DFT results

Calculations on Sc<sub>30</sub>Ge<sub>40</sub>N [No. 38] (spin polarization neglected) with r2SCAN yield a heat of formation of -0.7 eV per atom.
With r2SCAN, we obtain for Ta<sub>8</sub>Os [No. 139] a G-modulus of 73 GPa and a Young's modulus of elasticity of 198 GPa.
Calculations on Sr<sub>6</sub>Al<sub>7</sub>O<sub>16</sub> [No. 220] with r2SCAN yield a D<sub>calc</sub> of 3.42 g/cm^3, an energy above the lowest-energy combination of other phases of -7 meV/atom, a crystal binding energy relative to isolated atoms of 6.05 eV per atom and a Fermi-level density of states of 0.08 per eV per atom.
Calculations on Ag<sub>8</sub>Sn<sub>3</sub> [No. 12] with r2SCAN yield a heat of formation of 0.1 eV per atom.
With r²SCAN+rVV10, we obtain for Na<sub>2</sub>HfCl<sub>6</sub> [No. 148] a magnetization M of 0.0 μB/atom.
Calculations on the (100) surface of Sc5Si4 [Cmce] with r2SCAN yield a workfunction of 4.9 eV.
Calculations on Nd2Fe4Rh13 [R3m] with r2SCAN yield a heat of formation of -0.2 eV per atom.
With r²SCAN+rVV10, we obtain for C<sub>8</sub>O<sub>4</sub>Se<sub>2</sub> [No. 58] a G-modulus of 10 GPa and a Young's modulus of elasticity of 24 GPa.
Calculations on the (100) face of NdMg<sub>12</sub> [No. 139] with r2SCAN (remark: on the NdMg4 side of (100), next to Mg and Nd) yield a r2SCAN final-state (FS) energy of H<sub>2</sub> split into neighbouring adsorbates of -1.06 eV.
With BEEF-vdW, on RPBE's structures, we obtain for the (10-12) face of MgZn2-type ScOs<sub>2</sub> an O adsorption energy (BEEF-vdW) of -1.74 eV, a N adsorption energy (BEEF-vdW) of -1.38 eV and a BEEF-vdW adsorption energy of N relative to that of O of 0.36 eV.
With HSE06, we obtain for K4Hf5O12 [P-3m1] a theoretical E<sub>g</sub>^dir of 4.73 eV and a theoretical E<sub>gap</sub> with SO coupling of 4.73 eV.
With r²SCAN+rVV10, we obtain for Pb8Sn7RuTe16 [Cm] a D<sub>calc</sub> of 7.39 g/cm^3, an energy above the lowest-energy combination of other phases of 84 meV/atom and a crystal binding energy relative to isolated atoms of 3.31 eV per atom.